Simulation summary

Formula; Case; Functional; Remark; E_seg vs. substitutional solute in bulk Ru (E_seg < 0: segregation favored) [eV]
hcp-Ru STGB (11-22)[1-100] with Ti solute; on a Ru site at a distance of 2.3 Å from the grain boundary plane, 1 solute atom per 0.95 nm² of boundary; r2SCAN meta-GGA; this method missed its lab check; -0.10